Calculated properties

O3S3Si2Sr2 (space group Fmmm, orthorhombic) by SevenNet-l3i5 (machine-learned potential) (remark: doubtful: the cell and its end members may not have kept one structure) -> alloy formation enthalpy from the Pm-3m parent compounds SrSiO3 and SrSiS3 257.4 meV atom⁻¹